Computed values

| Crystal | Space group | Case | lab value | Theory | Remark | Result |
|---|---|---|---|---|---|---|
| cubic perovskite O3SrTi | - | keeping the BaTiO3 lattice | - | GGA-PBEsol | doubtful | lowest optical-branch frequency at the BZ center (negative for an imaginary mode) -204.7 cm^-1 |
| Hf2MoN3 | P-3m1, trigonal | - | - | SevenNet-0 (machine-learned potential) | - | lowest optical-branch frequency at the BZ center (negative for an imaginary mode) 63.66 cm^-1 |
| hexagonal close-packed Ti | - | - | - | PET-OMat-S (machine-learned potential) | - | lowest optical-branch frequency at the BZ center (negative for an imaginary mode) 154.5 cm^-1 |
| CSi7 | R3m, rhombohedral | - | - | PET-OMat-S (machine-learned potential) | - | lowest optical-branch frequency at the BZ center (negative for an imaginary mode) 91.93 cm^-1 |
| CdS2Se2Zn3 | P3m1, trigonal | - | - | PET-OMAD-S (machine-learned potential) | - | lowest optical-branch frequency at the BZ center (negative for an imaginary mode) 37.68 cm^-1 |
| sinoite (N2OSi2) | - | +3.6% biaxial strain parallel to (010) | unstrained N2OSi2 (sinoite, Cmc21): refractive index = 1.74 (at 589 nm, least principal value) | GGA-PBEsol | - | lowest optical-branch frequency at the BZ center (negative for an imaginary mode) 177.9 cm^-1; mean electronic dielectric constant ε_∞ 3.422; orientationally averaged refractive index in the long-wavelength limit 1.850 |
| C2SiSn | P3m1, trigonal | -2.25% biaxial strain parallel to (0001) | - | GGA-PBEsol | - | lowest optical-branch frequency at the BZ center (negative for an imaginary mode) 162.7 cm^-1 |
| Al2S3 | R-3c, rhombohedral | -1.5% biaxial strain parallel to (0001) | - | GGA-PBE | - | lowest optical-branch frequency at the BZ center (negative for an imaginary mode) 163.7 cm^-1; mean electronic dielectric constant ε_∞ 7.196 |
| beta-Sn | I41/amd | +2% biaxial strain in the (001) plane | - | PET-MAD-S 1.6 (machine-learned potential) | - | lowest optical-branch frequency at the BZ center (negative for an imaginary mode) 34.68 cm^-1 |
| rutile O2Sn | - | - | - | LDA | - | lowest optical-branch frequency at the BZ center (negative for an imaginary mode) 31.93 cm^-1 |
| AlAs4BGa2 | Pm, monoclinic | - | - | MACE-MPA-0 (machine-learned potential) | - | lowest optical-branch frequency at the BZ center (negative for an imaginary mode) 66.52 cm^-1 |
| gamma-AlTi | - | at p = 9 GPa | - | SCAN | doubtful: differences from other cells or methods may come from unequal k-meshes, smearings or other settings | lowest optical-branch frequency at the BZ center (negative for an imaginary mode) 288.7 cm^-1 |